Calculated properties

intermetallic La12Ni6Pb (Im-3, no. 204), (321) facet, non-spin-polarized by r2SCAN -> surface energy per unit area 0.9 J m-2
strontium cobalt fluoride (SrCo2F6) (P-31m, no. 162) by r2SCAN+U -> formation enthalpy -3.0 eV per atom
intermetallic Mn2Pd5Zn (Pbam, no. 55), (010) facet by r2SCAN -> surface energy per unit area 1.8 J m-2
intermetallic Ce3Rh2Ga2 (Pbcm, no. 57) by r2SCAN -> average volume per atom 22 Å^3/atom
Rb2P2S6 (Immm, no. 71) by derived from r2SCAN and from the RPA on formation and cohesion (on r2SCAN's orbitals) -> random-phase approximation energy of formation relative to the DFT value 0.007 eV per atom
titanium tantalum germanide (Ti4Ta2Ge5) (Ibam, no. 72) by r2SCAN -> total magnetic moment per atom 0.0 μ_B/atom
thorium nickel silicide (Th2NiSi2) (C2/m, no. 12) by r2SCAN -> B_0 105 GPa
hafnium titanium nitride (HfTi2N4) (Cmcm, no. 63) by r2SCAN+rVV10 -> B_0 273 GPa
BaSi7P10 (P1, no. 1) by AFQMC on cohesion (with the RPA's size correction) -> AFQMC cohesive energy 4.298 eV per atom, proportion of the cohesion energy arising from correlation effects 47 %
AgVAs2S6 (P1, no. 1) by r2SCAN+rVV10 -> formation enthalpy -0.3 eV per atom
CdGeO3 ilmenite (R-3, no. 148) by r2SCAN -> theoretical band gap 2.3 eV
Cd3MnTe4 (Pmm2) by r2SCAN+rVV10 -> site magnetic moment (max.) 4.36 μ_B, μ_0M_s 0.00 T, energy gain of the FM state over the most stable alternative spin configuration -29 meV per magnetic atom
zinc-blende GaBi (F-43m) by derived from the RPA on a second structure type (on r2SCAN's orbitals) -> absolute RPA energy difference from the rock-salt structure 120 meV atom⁻¹
Mg2Ge2As3P (C2, no. 5), (30-1) facet by r2SCAN -> surface energy per unit area 0.7 J m-2
manganese titanium selenide (MnTi3Se6) (R-3, no. 148) by r2SCAN -> total magnetic moment per atom 0.3 μ_B/atom
SrZrGeO5 (C2/c) by HSE06 -> bulk modulus K at the HSE06 level 107 GPa, shear modulus (HSE06) 53 GPa, Young's modulus E from the HSE06 hybrid functional 136 GPa